Calculated properties

With r2SCAN+D3(BJ), we obtain for HfZrMo2S8 [Pm] an enthalpy of mixing ΔH_mix from the R3m end members ZrMoS4 and HfMoS4 of 0.106 meV atom⁻¹.